crystal & case & functional & remark & result \\
\hline
gaseous MgH(NHMe) & name: hydrido(methylamido)magnesium & G0W0@ωB97X-D3(BJ)//ωB97X-D3(BJ) & not checked against measurements & binding energy of occupied level 8, counted from the highest, with levels of like energy grouped 25.9 eV \\
gaseous ZnEt(NEt2) & name: (diethylamido)(ethyl)zinc & G0W0@ωB97X-D3(BJ)//ωB97X-D3(BJ) & not checked against measurements & binding energy of occupied level 8, counted from the highest, with levels of like energy grouped 13.6 eV; binding energy of occupied level 9, counted from the highest, with levels of like energy grouped 14.3 eV; binding energy of occupied level 10, counted from the highest, with levels of like energy grouped 14.4 eV; binding energy of occupied level 11, counted from the highest, with levels of like energy grouped 14.8 eV; binding energy of occupied level 12, counted from the highest, with levels of like energy grouped 15.1 eV; binding energy of occupied level 13, counted from the highest, with levels of like energy grouped 15.4 eV \\
gaseous InCl2(OCH2CF3) & name: dichloro(2,2,2-trifluoroethoxo)indium & G0W0@ωB97X-D3(BJ)//ωB97X-D3(BJ) & not checked against measurements & binding energy of occupied level 8, counted from the highest, with levels of like energy grouped 15.3 eV; binding energy of occupied level 9, counted from the highest, with levels of like energy grouped 16.0 eV; binding energy of occupied level 10, counted from the highest, with levels of like energy grouped 16.0 eV; binding energy of occupied level 11, counted from the highest, with levels of like energy grouped 16.1 eV; binding energy of occupied level 12, counted from the highest, with levels of like energy grouped 16.7 eV; binding energy of occupied level 13, counted from the highest, with levels of like energy grouped 17.1 eV \\
gaseous InMe2F & name: fluorodimethylindium & G0W0@ωB97X-D3(BJ)//ωB97X-D3(BJ) & not checked against measurements & binding energy of occupied level 8, counted from the highest, with levels of like energy grouped 22.2 eV; binding energy of occupied level 9, counted from the highest, with levels of like energy grouped 24.7 eV; binding energy of occupied level 10, counted from the highest, with levels of like energy grouped 33.5 eV \\